With PBEsol, we obtain for Cu3MoTi2 (P3m1, no. 156) (15 GPa) an atomic volume of 12.7 Å3/atom.
With PET-OMat-S (machine-learned potential), we obtain for KOs2S6 (Fd-3m, no. 227) (8 GPa) an atomic volume of 21.4 Å3/atom.
With MACE-MPA-0 (machine-learned potential), we obtain for As2Hf3S3 (P-62m, no. 189) an atomic volume of 20.1 Å3/atom.
Calculations on CrP8V (C2, no. 5) with PBEsol yield a computed bandgap of 0.00 eV.
Calculations on NbO8Zr3 (I4/mmm, no. 139) (6 GPa) with r2SCAN yield a density of states N(E) averaged over approximately E_F ± 0.4 eV of 0.334 states/eV per atom.
Calculations on AlGaIn2P4 (P3m1, no. 156) (ordered P3m1 structure with 30% unlike-atom pairs) with LDA (remark: doubtful: it includes the strain energy of another functional's geometry) yield an E_rel (reference: P3m1 ordering, 20% unlike pairs) of -0.357 meV/atom.
With PBE+D3(BJ), we obtain for MoReS2Se2 (P-6m2, no. 187) (ε_biax = +1.2% in the (0001) plane) a perpendicular strain ε_⊥ along the (0001) normal of -1.017 %.
With PBE, we obtain for alpha-gallium mononitride (ε_biax = -1% in the (0001) plane) a harmonic average of the effective mass of holes over crystal directions of 0.415 m₀, a strain energy E_s of 3.019 meV/atom and a mean biaxial stress (tension positive) of -4.168 GPa. In the lab, unstrained GaN (hexagonal, P63mc) shows a hole mass of 0.6 m_e (298 K).
Calculations on Ag3AsCa3P2 (P-6, no. 174) with PET-OMat-S (machine-learned potential) yield an atomic volume of 20.7 Å3/atom.
With PBE, we obtain for InN8Sc7 (C2/m, no. 12) (ε_biax = -0.5% in the (010) plane) an atomic volume of 11.6 Å3/atom.
With PBEsol, we obtain for N6Ti5Zr (C2/m, no. 12) (+1% strain applied along the [100] axis) a longest N–X distance (X = first-shell neighbor) of 2.204 Å and a strain averaged over the two transverse directions of -0.251 %.
Calculations on As2O8Zn3 (C2/c, no. 15) (at the lattice parameters of Zn3P2O8) with HSE06@PBE yield a computed bandgap of 4.17 eV.
With SevenNet-l3i5 (machine-learned potential), we obtain for La2O10Ti3Zn (I-4m2, no. 119) (ε_biax = -0.5% in the (001) plane) an atomic volume of 12.6 Å3/atom.
Calculations on MgO2Zn (R3m, no. 160) (ε_biax = +2.4% in the (0001) plane) with r2SCAN+D3(BJ)-ATM (remark: doubtful) yield a harmonic average of the effective mass of holes over crystal directions of 0.778 m₀.
With PBE, we obtain for AuNi (R-3m, no. 166) (ε_biax = -2% in the (0001) plane) a density of states N(E) averaged over approximately E_F ± 0.2 eV of 1.222 states/eV per atom, an average v_F of 2.980 10⁵ m/s, a spin polarisation in the vicinity of the Fermi level of -65.09 %, a highest spin magnetic moment among all atomic sites of 0.422 μB, a strain energy E_s of 9.610 meV/atom and a mean biaxial stress (tension positive) of -5.776 GPa.
Calculations on Al2GaSb3 (P3m1, no. 156) (ε_biax = +2.4% in the (10-10) plane) with PBE (remark: without LO-TO splitting) yield an ω_max(Γ) of 301 cm^-1.